DFT results

When the dissociation of adsorbed N2H4 into 2 adsorbed NH2 on Mo(110) with 4.5 preadsorbed N(CH3)2 per nm² (periodic surface cell of 1.12 square nanometres) is calculated with RPBE//rev-vdW-DF2 (remark: the layer rearranges into a higher form than its reference, and a lower one may exist; the barrier may be too high, as the path starts above the reactants' lowest state), the activation energy of the reverse reaction from the separately adsorbed products is 3.51 eV.

We ran optB88-vdW//rev-vdW-DF2 on N(CH3)2* → CH3NCH2* + H* on C-precovered, Al-terminated Al3Ti(110) (11.4 C/nm²) (periodic surface cell of 1.4 square nanometres) (remark: the same calculation in rev-vdW-DF2 missed its lab check on clean surfaces' barriers; the surface itself rearranges; the barrier may be too high, as the path starts above the reactants' lowest state; may include a further rebuilding of the surface) and found that its activation energy of the reverse reaction from the separately adsorbed products is 0.85 eV.

We ran RPBE//rev-vdW-DF2 on the reaction AlH(CH3)2* → Al(CH3)2* + H* on Al-terminated γ-TiAl(110) precovered with 8.8 Cl per nm² (1.37 nm² cell) (remark: the surface itself rearranges; the layer rearranges into a lower form than its reference; an adsorbed state may be short-lived; the layer has a lower arrangement that the search missed; counts from the reactant's rearranged layer; the top may be too high, as its layer is in a higher form than the reactant's; the search may have missed a lower arrangement of the layer; may include a further rebuilding of the surface; the layer is metastable) and found that its activation energy of the reverse reaction from the separately adsorbed products is 0.67 eV.

We ran r2SCAN+rVV10//rev-vdW-DF2 on the reaction SiH3CH3* → SiH2CH3* + H* on Si-terminated TaSi2(10-12) precovered with 3.9 N(CH3)2 per nm² (1.53 nm² cell) (remark: the same calculation in rev-vdW-DF2 missed its lab check on clean surfaces' barriers; the surface itself rearranges; the layer rearranges into a higher form than its reference, and a lower one may exist; getting through the layer probably has a higher barrier; the top lies below the separated reactants or products) and found that its activation energy of the reverse reaction from the separately adsorbed products is 1.01 eV, its transition-state energy relative to the gas-phase reactant is -0.34 eV and its transition-state energy relative to that on the clean surface, both referenced to the gas phase is 0.50 eV.

When the reaction Si3H8* → SiH3SiHSiH3* + H* on Co/Si-terminated CoSi(100) precovered with 0.6 iPr-dad per nm² (1.56 nm² cell, iPr-dad: 1,4-diisopropyl-1,4-diazabutadiene) is calculated with optB88-vdW//rev-vdW-DF2 (remark: the same calculation in rev-vdW-DF2 missed its lab check on clean surfaces' barriers), the activation energy of the reverse reaction from the separately adsorbed products is 0.84 eV and the transition-state energy relative to the gas-phase reactant is -2.91 eV.

When the dissociation of adsorbed Si3H8 into adsorbed SiH3SiH2SiH2 and H on Ni/Si-terminated NiSi(111) with 6.9 preadsorbed Cl atoms per nm² (periodic surface cell of 1.16 square nanometres) is calculated with optB88-vdW//rev-vdW-DF2 (remark: the same calculation in rev-vdW-DF2 missed its lab check on clean surfaces' barriers; the layer rearranges into a higher form than its reference, and a lower one may exist), the activation energy of the reverse reaction from the separately adsorbed products is 0.53 eV.

When the reaction Si3H8* → SiH3SiHSiH3* + H* on Si-terminated NiSi2(111) precovered with 1.7 PF3 per nm² (1.15 nm² cell) is calculated with optB88-vdW//rev-vdW-DF2 (remark: the same calculation in rev-vdW-DF2 missed its lab check on clean surfaces' barriers; an adsorbed state may be short-lived), the activation energy of the reverse reaction from the separately adsorbed products is 1.54 eV.

We ran rev-vdW-DF2 on SiH3Cl* → SiH3* + Cl* on I-precovered, Si-terminated NbSi2(10-12) (5.2 I/nm²) (periodic surface cell of 1.53 square nanometres) (remark: this method missed its lab check on clean surfaces' barriers; the layer rearranges into a higher form than its reference, and a lower one may exist; an adsorbed state may be short-lived; the saddle has no imaginary mode on a rigid slab; the surface itself rearranges) and found that its activation energy of the reverse reaction from the separately adsorbed products is 1.04 eV.

We ran optB88-vdW//rev-vdW-DF2 on the reaction SiH4* → SiH3* + H* on Ir(111) precovered with 1.9 acac per nm² (1.61 nm² cell, acac: acetylacetonate) (remark: the same calculation in rev-vdW-DF2 missed its lab check on clean surfaces' barriers; a bond is so stretched that an adsorbate may be little more than its pieces; the path may rise further; only an estimate, as no saddle converged) and found that its activation energy of the reverse reaction from the separately adsorbed products is 2.21 eV.

When the reaction HI* → H* + I* on Ru(0001) precovered with 1.3 dmpd per nm² (1.59 nm² cell, dmpd: 2,4-dimethylpentadienyl) is calculated with r2SCAN+rVV10//rev-vdW-DF2 (remark: the same calculation in rev-vdW-DF2 missed its lab check on clean surfaces' barriers; the saddle is mainly another motion than the bond's breaking), the activation energy of the reverse reaction from the separately adsorbed products is 2.77 eV.

When SiH4* dissociating into SiH3* and H* on Ru/Si-terminated RuSi (CsCl type) (110) precovered with 2.1 trimethylenemethane per square nanometre (0.97 nm² cell, tmm: trimethylenemethane) is calculated with r2SCAN+rVV10//rev-vdW-DF2 (remark: the same calculation in rev-vdW-DF2 missed its lab check on clean surfaces' barriers), the activation energy of the reverse reaction from the separately adsorbed products is 0.59 eV and the transition-state energy relative to the gas-phase reactant is -1.39 eV.

When the reaction CuI* → Cu* + I* on Al-terminated θ-CuAl2(001) precovered with 6.2 C2H5 per nm² (1.46 nm² cell) is calculated with RPBE//rev-vdW-DF2 (remark: the surface itself rearranges; the layer rearranges into a lower form than its reference; an adsorbed atom has sunk below the surface; the layer has a lower arrangement that the search missed; the barrier may be too high, as the path starts above the reactants' lowest state; the saddle has no imaginary mode on a rigid slab), the activation energy of the reverse reaction from the separately adsorbed products is 0.70 eV.

When the reaction Si2H6* → 2 SiH3* on Si-terminated tetragonal MoSi2(112) precovered with 4.0 N(CH3)2 per nm² (1.24 nm² cell) is calculated with RPBE//rev-vdW-DF2 (remark: an adsorbed state may be short-lived; the barrier may be too high, as the path starts above the reactants' lowest state), the activation energy of the reverse reaction from the separately adsorbed products is 1.83 eV.

We ran rev-vdW-DF2 on the surface step Si3H8* → SiH3SiH2SiH2* + H* on the Ni termination of δ-Ni2Si(100) (cell axes b < a < c) covered beforehand with 2.9 CH2CHCH2 per nm² (periodic surface cell of 1.05 square nanometres) (remark: this method missed its lab check on clean surfaces' barriers; the layer rearranges into a higher form than its reference, and a lower one may exist; an adsorbate has partly split) and found that its activation energy of the reverse reaction from the separately adsorbed products is 0.49 eV.

When cleavage of Si3H8* into SiH3SiH2SiH2* + H* on a CoSi2(111) slab terminated by Si and pre-covered by 6.3 CH2CHCH2 per nm² (periodic surface cell of 1.12 square nanometres) is calculated with optB88-vdW//rev-vdW-DF2 (remark: the same calculation in rev-vdW-DF2 missed its lab check on clean surfaces' barriers; the surface itself rearranges; the layer rearranges into a higher form than its reference, and a lower one may exist; an adsorbed state may be short-lived; the barrier may be too high, as the path starts above the reactants' lowest state; the search may have missed a lower arrangement of the layer; a lower path may have been missed; only an estimate, as no saddle converged), the activation energy of the reverse reaction from the separately adsorbed products is 0.32 eV.

When HCOOH(ads) → COOH(ads) + H(ads) on Rh(211) at a Cl precoverage of 5.6 nm⁻² (periodic surface cell of 1.07 square nanometres) is calculated with optB88-vdW//rev-vdW-DF2 (remark: the same calculation in rev-vdW-DF2 missed its lab check on clean surfaces' barriers; the layer rearranges into a higher form than its reference, and a lower one may exist; the barrier may be too high, as the path starts above the reactants' lowest state), the activation energy of the reverse reaction from the separately adsorbed products is 0.69 eV.

We ran r2SCAN+rVV10//rev-vdW-DF2 on the reaction WOCl4* → WCl4* + O* on Si-terminated tetragonal WSi2(112) precovered with 14.5 Si per nm² (1.24 nm² cell) (remark: the same calculation in rev-vdW-DF2 missed its lab check on clean surfaces' barriers; the surface itself rearranges; an adsorbed state may be short-lived; the layer rearranges into a lower form than its reference; the barrier may be too high, as the path starts above the reactants' lowest state; the saddle has no imaginary mode on a rigid slab; the search may have missed a lower arrangement of the layer; further bonds break past the saddle) and found that its activation energy of the reverse reaction from the separately adsorbed products is 1.92 eV.

When the reaction Si2H6* → SiH3SiH2* + H* on Si-terminated IrSi(011) (axes b < a < c) precovered with 4.4 PF3 per nm² (1.57 nm² cell) is calculated with r2SCAN+rVV10//rev-vdW-DF2 (remark: the same calculation in rev-vdW-DF2 missed its lab check on clean surfaces' barriers; the surface itself rearranges; a bond is so stretched that an adsorbate may be little more than its pieces; the saddle has no imaginary mode on a rigid slab), the activation energy of the reverse reaction from the separately adsorbed products is 1.10 eV.